r2SCAN on HSE06 geometries run on α-quartz silicon(IV) oxide (space group P3₂21), carbon substituting for silicon (C_{Si}), charge -1, spin 1/2, about C1 symmetry, nucleus: Si with 4 O at 1.61 to 1.63 Å, 2.65 Å from the atom with the most spin (remark: this charge is never the stable one) finished: spin-up minus spin-down electron count in the atom's Voronoi cell = 0.004 electrons
r2SCAN+rVV10 run on fluorinated monoclinic HfO₂(1̄11) surface (18.3 F/nm²), Al atom (in CH3Al; bonded to C, and to 3 F of the surface) of reacted AlMe3 (split into CH3Al (on F) and C2H6 (with no bond to the surface)), coverage 0.76 per nm² (remark: the surface is metastable, as it has a lower form; other products may be lower) finished: bonded Al–C distance = 1.91 angstrom, length of the shortest bond from aluminum to surface fluorine = 1.72 angstrom, maximum Al–F bond distance to the substrate = 1.77 angstrom, z coordinate relative to the highest non-hydrogen atom of the slab without adsorbate = 0.6 angstrom